DFT results

Q: What does PBEsol+SOC give for PtCu3RuTa (space group R3m)?
A: The density of states within about 0.4 eV of the Fermi level is 0.819 states/eV per atom.